DFT results

ZrB2 (P6/mmm, No. 191), Cl diffusing interstitially, at the highest-energy saddle point for 3D diffusion, Cl coordinated by 2 B by r2SCAN meta-GGA => energy ħω of the lower of the two Cl modes transverse to the diffusion path (frozen lattice) 66 meV, energy ħω of the higher of the two Cl modes transverse to the diffusion path (frozen lattice) 70 meV
AlTi2N (P63/mmc, No. 194), Cl diffusing interstitially, 3D migration, highest saddle point, Cl with 3 Ti + 3 Al neighbours, host N atoms relaxed off-site by r2SCAN meta-GGA => energy ħω of the lower of the two Cl modes transverse to the diffusion path (frozen lattice) 58 meV, energy ħω of the higher of the two Cl modes transverse to the diffusion path (frozen lattice) 58 meV
RhSi (Pnma, No. 62), Cl bound to the Rh vacancy, chlorine with 4 Si and 1 Rh in its coordination shell by r2SCAN meta-GGA => lowest of the three local vibrational mode energies of Cl (host atoms fixed) 32 meV, Cl vibrational energy ħω (middle of three modes, frozen host lattice) 33 meV, highest vibrational mode energy ħω of Cl (host atoms fixed) 38 meV